Calculated properties

At the transition-state theory on r2SCAN+rVV10 level, the etch step (*NH)SiF2(CH3) + H2O(g) → *NH2 + SiF2(CH3)(OH)(g) (H2O breaking the last Si-N back bond) on α-cristobalite SiO2(101) at a single-silanol coverage of 4.9 groups/nm² (supercell cross-section 1.63 nm²) (remark: this method missed its lab check on barriers) shows a decadic logarithm of the barrier-crossing frequency per vacant site in s⁻¹ from the gas at 1 Torr and 25 °C of -6.5, a decadic logarithm of the barrier-crossing frequency per vacant site in s⁻¹ from the gas at 1 Torr and 250 °C of -2.8, a decadic logarithm of the barrier-crossing frequency per vacant site in s⁻¹ from the gas at 1 Torr and 600 °C of -0.8, a log10 k (k in s⁻¹, reaction from the adsorbed state, 25 °C) of -5.3, a log10 k (k in s⁻¹, reaction from the adsorbed state, 250 °C) of 2.4 and a log10 k (k in s⁻¹, reaction from the adsorbed state, 600 °C) of 6.5.